## Mg3Sb2 (space group C2/m), neutral Sb interstitial, under -2% of biaxial strain in the (10-10) plane, 30-atom cell, Mg-rich
r²SCAN+D3(BJ) results
remark: doubtful: it includes the strain energy of another functional's geometry
formation enthalpy: 4.3 eV

## K8SeS3 (space group Pm-3m)
PBE results
average electron effective mass: 0.35 m0

## BaSrO2 (space group P4/mmm), (110) surface, 8.0 Å film
PBEsol results
E_vac − E_CBM: 1.1 eV

## SbNiO3 (space group R3), neutral V(Sb) (site 2 of 2), pure-element reservoirs, 40-atom supercell
PBE results
formation enthalpy: 2.1 eV

## Sc3CoC4 (scandium cobalt carbide) (space group Immm), (100) surface plane, 5.1 Å thick film
LDA results
remark: doubtful: it includes the strain energy of another functional's geometry
E_surf: 2.7 J/m2

## Nb2W2S3Se4Te (space group Cm)
r²SCAN+D3(BJ) results
crystal density: 7.217 g/cm³
⟨dNN⟩: 2.483 Å
a: 26.27 Å
cell length b: 3.366 Å
unit-cell edge length c: 5.829 Å
∠(a, c) of the conventional cell: 102.7 deg

## ZnSiCS (space group R3m), nanosheet, 5 ML
r²SCAN+D3(BJ) results
remark: doubtful
work function Φ: 3.8 eV

## Hg2SSe (space group P3m1)
PBEsol results
remark: doubtful
formation energy: -0.2 eV atom⁻¹

## Sn2Si3Ge5 (space group C2)
PBEsol results
formation energy: 0.0 eV atom⁻¹

## Sn3S5Se (space group R3), nanosheet, 2 ML
PBEsol+D3(BJ) results
remark: doubtful
E_vac − E_CBM: 5.3 eV

## Cr4Mo3WN8 (chromium molybdenum tungsten nitride) (space group P-3m1)
r2SCAN results
remark: doubtful
cell volume per atom: 9 Å^3/atom

## BiSbSeTe2 (space group P2/m), sheet, 2 layers
rev-vdW-DF2 results
theoretical band gap Eg: 0.5 eV

## ZrTiSi2 (zirconium titanium silicide) (space group Pmn2_1), (100) surface plane, 3.7 Å thick film
PBE results
⟨dNN⟩: 2.524 Å
slab thickness d between the centres of the outermost atoms: 2.108 Å
minimum nearest-neighbour distance: 2.407 Å

## CoNi2Si6 (cobalt nickel silicide) (space group Fmmm)
r2SCAN results
a: 5.333 Å
cell length b: 5.337 Å
unit-cell edge length c: 16.06 Å
crystal density: 5.011 g/cm³
⟨dNN⟩: 2.300 Å
mean interatomic distance between cobalt and its 8 nearest neighbouring atoms: 2.295 Å

## zinc-blende CdS, Mg(Cd), substituted fraction x = 1/16
HSE06@PBE results
theoretical maximum gap around the Fermi energy: 2.153 eV
theoretical HOMO-LUMO gap: 2.153 eV
measured: undoped CdS (sphalerite, F-43m): band gap = 2.42 eV (298 K)

## NaBiS2 (sodium bismuth sulfide) (space group R-3m), (11-20) surface plane, 8.1 Å thick film
PBE results
E_vac − E_CBM: 3.0 eV

## TiMo2WFe8 (space group P3m1)
LDA results
DOS within ~0.4 eV of EF: 1.387 states/eV per atom
ΔE_mix vs. P3m1 TiMo3Fe8 and P3m1 TiW3Fe8: -0.959 meV per atom

## CSi3(11-20) surface (space group P3m1), 6.8 Å thick film
PBE results
E_surf: 0.6 J/m2

## ZrTiVN3 (zirconium titanium vanadium nitride) (space group P3m1), neutral Vac(N) (next to 3 V and 3 Zr), pure-element reservoirs, 24-atom supercell
PBE results
formation enthalpy: 1.8 eV

## TiO2-II(100) surface, 6.8 Å thick film
PET-OMat-S (machine-learned potential) results
E_surf: 1.1 J/m2
measured: TiO2 (rutile, P42/mnm): mean surface energy = 2.2 J/m² (surface enthalpy)

## Ta2O5 (tantalum oxide) (space group Cmmm), neutral V(O) (site 3 of 3), in the tantalum-rich limit, using a cell of 28 atoms
PET-OMat-S (machine-learned potential) results
formation enthalpy: 2.4 eV

## MnTe (space group P63/mmc), (11-20) surface, 8.3 Å film
LDA results
remark: not the ground state; doubtful: it includes the strain energy of another functional's geometry
E_surf: 0.8 J/m2

## PbSn4Se5 (lead tin selenide) (space group I4/mmm), (110) surface plane, 9.0 Å thick film
PBEsol results
ionization potential (IP): 4.1 eV

## MoFeP (space group Pnma), (100) surface, 11.8 Å film
PBE results
remark: doubtful
⟨dNN⟩: 2.286 Å
slab thickness d between the centres of the outermost atoms: 11.48 Å
minimum nearest-neighbour distance: 2.160 Å

## GaSe (gallium selenide), neutral V(Se) in a sheet, supercell size: 36 atoms
PBEsol results
thickness between the outermost atoms: 5.079 Å
average outward displacement of the defect's nearest neighbors: -0.280 Å
maximum host-atom displacement Δr_max: 0.336 Å

## In2AlSb3 (indium aluminum antimonide) (space group I-4m2), (100) surface plane, 9.1 Å thick film
LAK results
remark: doubtful: it includes the strain energy of another functional's geometry
E_surf: 0.5 J/m2

## Y2LuScO6 (yttrium lutetium scandium oxide) (space group R3), Ca(Y) (site 2 of 2), substituted fraction x = 1/8
PBE results
net spin magnetization integrated over the cell: 1 μB
largest local spin magnetic moment μ_spin: 0.062 μB

## Zr4Ni7Ge6 (zirconium nickel germanide) (space group Im-3m)
SevenNet-l3i5 (machine-learned potential) results
formation energy: -0.7 eV atom⁻¹

## K2As2SnS6 (space group P-3), neutral As vacancy, 33-atom cell, from the pure elements
PBE results
formation enthalpy: 1.4 eV

## Mn3Se2Te (space group P-3m1)
PBEsol results
a: 3.826 Å
unit-cell edge length c: 9.371 Å

## L10 NiFe (space group P4/mmm), (110) surface, 5.3 Å film
PBE results
magnetization M: 1.8 Bohr magnetons per atom

## CdO (cadmium oxide) (space group F-43m), (110) surface plane, 5.5 Å thick film
PBE results
E_surf: 0.7 J/m2
measured: CdO (Fm-3m): mean surface energy = 0.5 J/m² (rough surface enthalpy from heat of dissolution of powder, heat of solution calorimetry)